Computed values

formula, symmetry, case, method, result
HfSb₆SiTe₁₂, #156, -, DFT-HSE06, theoretical bandgap 1.0 eV
HfGe₂O₆, #162, -, DFT-PBEsol, theoretical bandgap 3.9 eV
RuNiSb₆, #201, -, DFT-r2SCAN, theoretical bandgap 0.0 eV
Au₅Li₃, #65, -, DFT-r2SCAN, ρ 13.32 g/cm³; energy above the lowest-energy combination of other phases -7 meV/atom; cohesive energy 3.19 eV atom⁻¹; density of states at the Fermi energy 0.23 per eV per atom
BeNi₂Si, #225, "(331)-oriented surface, no spin", DFT-r2SCAN, surface energy per unit area 1.9 J/m2
AlYAs₂, #156, -, DFT-r2SCAN, ΔH_f -1.0 eV atom⁻¹
Sn₃HgSe₇, #148, -, r2SCAN+rVV10, area-averaged γ of the equilibrium crystal shape (ECS) 0.29 J/m2; percentage of total facet area from the dominant form in the equilibrium morphology 50 %; equilibrium crystal shape (ECS) flatness 2.66; elongation of the crystal's equilibrium form 1; sphericity Ψ of the equilibrium particle shape 0.79; 5 nm particle formation energy -0.318 eV atom⁻¹
Ga₂S₃, #141, (112)-oriented surface, DFT-r2SCAN, surface energy per unit area 0.3 J/m2